First-principles data

ωB97M-V/SMD//B3LYP-D4 with no outer waters run on aqueous [ScF(OH)(H2O)4]⁺, octahedral, singlet finished: scandium–fluorine Wiberg bond order (WBO) = 0.66, bond order between scandium and coordinated OH⁻ from Wiberg analysis = 0.83, smallest WBI between Sc and a coordinated water molecule = 0.27, largest Sc–water Wiberg bond order = 0.33